an extra Sb atom in hydrogenated amorphous silicon nitride (SiN:H) with 20% H, charge 0, mean over cells by DFT (r2SCAN) (remark: the glass is a bond-switching model) → Bader charge of Sb (at the transition state of migration) 0.61 e, net spin moment (at the transition state of migration) 1 μB, distance from Sb to its nearest atom (at the transition state of migration) 2.17 Å, strain energy of the glass (at the transition state of migration) 4.34 eV
adsorption of O2 on Ta-terminated θ-TaN(0001) (bare), coverage 1.12 per nm², reacted: split into 2 × O (on Ta), 1 O-O bond opened by r2SCAN+rVV10 (remark: this method missed its lab check; the surface is metastable, as it has a lower form) → reactive adsorption energy from the gas (negative if exothermic) -11.57 eV
zb-AlN:Y with Y on 50% of cation sites, no applied stress, one SQS realization with cell contents Al24Y24N48 by DFT-PBEsol (remark: not checked against measurements) → energy relative to the wurtzite phase 155.4 meV per formula unit
zinc-blende InP, Si_In–Va_In complex, Cs-symmetric defect, net charge -2 by PBEsol at r2SCAN's lattice (remark: further local modes may be missing) → mean distance from Si to 4 P neighbours (for the defect's Si, 64-site cell, one k-point) 2.320 Å